First-principles data

Calculations on Sb on Y's site in rhombohedral YOF in R-3m with r²SCAN yield a shortest Sb–O bond length, q = +2 of 1.91 Å, a Sb off-site displacement, q = +2 of 0.23 Å, a shortest Sb–O bond length, q = 0 of 2.06 Å and a Sb off-site displacement, q = 0 of 0.19 Å.